Within one-shot HSE06 on r²SCAN+rVV10 orbitals and geometries, a slab model of the monoclinic HfO2 (001) surface (P21/c, free-standing, 6 cation layers) (after adsorption of 4 H2O per 26 Å² on each of the two surfaces) (remark: this method missed its lab check; some molecules are loosely bound and turn easily; sensitive to the arrangement of H; the k-mesh can miss a band edge) is found to have an IP (bulk VBM, average of both sides) of 7.47 eV.
Within r2SCAN, an extra Ru atom in amorphous Al3O3N (charge +4, Fermi level at mid-gap, mean over cells' lowest sites) (remark: not checked against measurements; a learned potential made the glass) is found to have an E_sol (ref. bulk Ru) of 6.87 eV and a dissolution energy with respect to a free Ru atom of 0.60 eV.
Within optB88-vdW//r²SCAN+rVV10, the reaction [C5H7O2]* + Mo(cht)(CO)3 → [C5H7O2]Mo(cht)(CO)2* + CO (Mo(cht)(CO)3 = tricarbonyl(cycloheptatriene)molybdenum) at a full inhibitor layer of acetylacetone (enol) (bound by Hacac + NH2* → C5H7O2* + NH3; 3.4 per nm²), less one molecule per cell, on NH2/NH-terminated amorphous Si3N4 (4.3 NH2/nm², 4.3 NH/nm²) (lateral cell area: 1.16 nm²) (remark: not checked against measurements; an unconfirmed saddle; its edge-sharing tetrahedra may be unusually reactive; one patch of a glass that a learned potential made; the slab has a lower form) is found to have a transition-state energy relative to the separated reactants of 0.55 eV and a ΔE‡ (from the adsorbed state) of 1.60 eV.
Within PBEsol on HSE06 geometries, H in an interstitial position paired with Cu incorporated on the Zn sublattice in wurtzite zinc oxide (space group No. 186) (charge +1, spin 1/2, about Cs symmetry, nucleus: Zn with 4 O at 1.96 to 2.02 Å, 3.04 Å from the atom with the most spin, mean of 2 alike) is found to have a ⁶⁷Zn electric quadrupole coupling e²qQ/h of 7.12 MHz and a spin density integrated over the atom's Voronoi cell of 0.004 electrons.
Trimethylgallium adsorbed on amorphous Al2O3 with 7.2 OH per nm² (1.11 nm² cell, gas at 10 Pa) was studied in transition-state theory on r²SCAN+rVV10 (remark: not checked against measurements; includes a surface proton's move; one patch of a glass that a learned potential made; the slab has a lower form), where its log10 θ_mol,eq (fractional, non-reactive) at 250 °C equals -2.3.
Within rev-vdW-DF2//r²SCAN+rVV10, the removal of one surface atom as GaF3(g) on HF-treated amorphous InGaZnO4 (bare before treatment, 12.0 HF/nm² adsorbed) (lateral cell area of 1.16 nm²) (remark: not checked against measurements; a rebuilt layer, which a real surface needn't reach; an upper bound; one patch of a glass that a learned potential made) is found to have a lowest removal energy found among the sites, with any ligands supplied by the surface of 3.34 eV.
The etch step Cl(g) → Cl (on its neighbour Si), with none of the surface's bonds parted (the first reaction of Cl• near the Si-Si back bond of (*Si)2SiCl2; once the site has reacted with 1 HCl) on Si(100)-(2×1), with one H on each dimer atom (1.18 nm² cell) was studied in r²SCAN+rVV10 (remark: its electronic state is in doubt; the etchant has already bound at the start; the saddle may be that of another motion), where its r(Si-Cl) at the TS, bond formed equals 2.68 Å and its lower-bound estimate of the imaginary harmonic frequency at the transition state equals 113 cm^-1.
Within HSE06, Mg in an interstitial position in zeta-niobium(V) oxide (remark: this charge state isn't settled) is found to have a distance between Mg and its nearest neighbor O in the +2 charge state of 1.97 Å.
Within PBEsol on r²SCAN+rVV10 geometries, anatase TiO2 co-doped with 2 La and 1 Mo on Ti sites per 8 formula units (relaxed to zero stress, lowest-energy configuration sampled, SG P1, axes as in ideal anatase, a ≤ b) (remark: not checked against measurements; the anatase cell is probably only metastable; the anatase cell is partly reconstructed) is found to have a mean Z*aa(Mo) of 4.45 e, a mean Mo BEC along b of 6.99 e, an average dynamical effective charge of molybdenum in the c direction of 5.32 e, a mean Z*aa(O) of -2.66 e, a mean O BEC along b of -2.84 e and an average dynamical effective charge of oxygen in the c direction of -2.38 e.
Within LAK on r²SCAN geometries, SiGe (F-43m) with In on 0.926% of the Ge sites (2.2×10²⁰ cm⁻³) (ordered alloy, periodic array of neutral dopants, at the undoped r2SCAN lattice, no spin-orbit coupling) (remark: not checked against measurements) is found to have an E_VBM − EF (pristine host, rigid bands, equal hole concentration) of 0.134 eV and a N(EF) of the undoped host with rigid bands at the same hole concentration of 2.5e+21 per eV per cm³.
the gas-phase reaction CdMe2 → CdMe + Me was studied in r²SCAN-D4//PBE0-D3(BJ) (remark: the same calculation in ωB97M-V missed its lab check), where its enthalpy of bond dissociation at 298 K equals 238.8 kJ mol⁻¹.
Within B2GP-PLYP-D3(BJ)//ωB97X-D3(BJ), the gas-phase dissociative electron attachment e⁻ + TiMeF → TiMe + F⁻ (remark: not checked against measurements) is found to have a thermochemical threshold Eth(0 K) of 3.06 eV.
the gas-phase reaction SiMe(NMe2)3 → SiHMe(NMe2)2 + MeN=CH2 was studied in CCSD(T)//PBE0-D3(BJ) (remark: not checked against measurements), where its one-step activation enthalpy at 298 K equals 334.6 kJ mol⁻¹.
Within rev-vdW-DF2, pseudomorphic Ta on TiN(111), with a full layer of O in the places of the next N (remark: the same calculation in r2SCAN+rVV10 missed its lab check on wetting; an idealized termination) is found to have an incremental formation energy per atom of layer 1 vs. unstrained bulk metal (negative values indicate wetting) of 1.31 eV, a layer-resolved formation energy per atom, ML 2, relative to unstrained bulk metal of -0.01 eV, a layer-resolved formation energy per atom, ML 3, relative to unstrained bulk metal of 0.07 eV, a change in surface energy on adding the first monolayer, relative to the bulk metal of 2.72 J/m^2 and an Eb(1 ML) = (E_slab + N E_atom − EML/slab)/N of 6.94 eV.
Within r²SCAN+rVV10, a short-circuited IrO2(101)/GaN(0001)/IrO2(101) capacitor with a wurtzite film and O-terminated electrodes (single-domain slab with 8 cation planes, rutile-structured IrO2 strained to match it) (remark: this method missed its lab check; the electrode is strained by up to 5.6%; an interface reacted; includes any change in the interface's bonding) is found to have an electron barrier change ΔΦn upon polarization switching (away from the electrode minus toward it) of -0.64 eV, a ΔφBn on switching P from pointing toward the electrode to pointing away from it, scaled to the thick-film limit of -0.62 eV and an effective interfacial screening length of -0.021 Å.
the reaction SiF* → F* + Si* on Mo/Si-terminated tetragonal MoSi2(110) was studied in harmonic transition-state theory on rev-vdW-DF2 (remark: this method missed its lab check on barriers), where its log₁₀ of the forward rate constant kf (s⁻¹) at 200 °C equals 4.9, its log₁₀ of the forward rate constant kf (s⁻¹) at 300 °C equals 6.2, its log₁₀ of the forward rate constant kf (s⁻¹) at 400 °C equals 7.1 and its log10 of the reverse reaction rate per site in s⁻¹ at unit coverages and 300 °C equals 7.4.
Within HSE06, Ge incorporated on the Ti sublattice in PZT 50/50 (Pb2ZrTiO6) (space group No. 160) (remark: this charge state isn't settled) is found to have a distance between Ge and its nearest neighbor O in the +2 charge state of 1.76 Å, a distance of the Ge atom from the lattice site, charge +2 of 0.49 Å, a distance between Ge and its nearest neighbor O in the 0 charge state of 1.88 Å, a distance of the Ge atom from the lattice site, charge 0 of 0.09 Å, a distance between Ge and its nearest neighbor O in the -2 charge state of 1.91 Å and a distance of the Ge atom from the lattice site, charge -2 of 0.33 Å.
Within r²SCAN on r²SCAN+rVV10 geometries, one HCl molecule in organosilicate glass (SiCOH) with two methyl groups to three Si (modelled as Si27C18O45H54) (at one cell's lowest site, centred 2.93 Å from the nearest atom of the undisturbed glass, closest contact H to O 1.85 Å) (remark: not checked against measurements; the glass is a bond-switching model) is found to have a solution energy E_sol (gas-phase reference, negative = bound) of -0.24 eV.
Within HSE06 (partly with r²SCAN force constants) + T-matrix and Boltzmann transport, Ni incorporated on the C sublattice in 4H-silicon carbide (space group No. 186) (4H crystal, defect of charge +2, Ni shifted off the k-type C site as in a vacancy-interstitial complex, carrier-phonon scattering omitted, orientation-averaged) (remark: the same calculation in r2SCAN missed its lab check on dopants that give free carriers; the defect's scattering is probably a little low; from a small supercell, whose images affect the defect strongly) is found to have a n_defect for a 10% reduction in κL at room temperature of 1.4e+18 cm^-3 and a n_defect for a 50% reduction in κL at room temperature of 2.6e+19 cm^-3.
Within scalar-relativistic r²SCAN, a pair of neutral C and Os atoms in vacuum (for the lowest state found, signed by the polarity of the osmium end) is found to have a dipole at 0.2 Å internuclear separation of -2.28 D, a dipole at 0.25 Å internuclear separation of -2.90 D, a dipole at 0.3 Å internuclear separation of -3.66 D, a dipole at 0.35 Å internuclear separation of -3.77 D, a dipole at 0.4 Å internuclear separation of -3.29 D and a dipole at 0.45 Å internuclear separation of -2.99 D.
Gd incorporated on the Ga sublattice in wurtzite gallium nitride (space group No. 186) (charge q = 0, n_def = 1×10²⁰ cm⁻³) was studied in PBEsol (partly with r²SCAN force constants) + T-matrix and Boltzmann transport (remark: the same calculation in r2SCAN missed its lab check; from a small supercell, whose images affect the defect strongly), where its average phonon-defect scattering rate at 1 THz due to force-constant changes only equals 0.21 ns⁻¹, its average phonon-defect scattering rate at 1.5 THz due to force-constant changes only equals 1.2 ns⁻¹, its average phonon-defect scattering rate at 2 THz due to force-constant changes only equals 4.7 ns⁻¹, its average phonon-defect scattering rate at 3 THz due to force-constant changes only equals 65 ns⁻¹, its average phonon-defect scattering rate at 4 THz due to force-constant changes only equals 75 ns⁻¹ and its average phonon-defect scattering rate at 6 THz due to force-constant changes only equals 20 ns⁻¹.
Within r²SCAN+rVV10, the reaction B-N + H2 → B-H + H-N of one molecule with one B-N bond in amorphous SiBCN containing 8 atomic percent hydrogen (modeled as Si28B24N54C8H10) (for the bond that gave the lowest TS in the search) (remark: barely checked against measurements; the glass is a bond-switching model; this glass's gap and easiest reactions may be those of defects; probably about 0.2 eV too low, to judge by coupled cluster on molecules) is found to have a reaction barrier measured from the molecule's most stable state beside the bond of 0.79 eV.
Within ωB97M-V without VV10//ωB97X-D3(BJ), gaseous PtOF2 (name: difluorooxoplatinum) (remark: not checked against measurements) is found to have a mean static electronic polarizability ⟨α⟩ of 5.89 Å^3.
Within DLPNO-CCSD(T)/CBS//B3LYP-D4 plus ωB97M-V/SMD solvation, the aqueous reaction Si(NH2)3-NH2 + HF + HCl (Si–N cleavage, silicon nitride cluster model) (1 M pre-complexed etchant, +3 explicit H2O, associative route, alternative to the lowest route found) (remark: this method missed its lab check; ωB97M-V's Si-N barriers are far below those from measured etch rates) is found to have a Gibbs free energy of activation ΔG‡ at 25 °C for the greatest climb from the reactants or any previously reached minimum of 43.2 kJ mol⁻¹.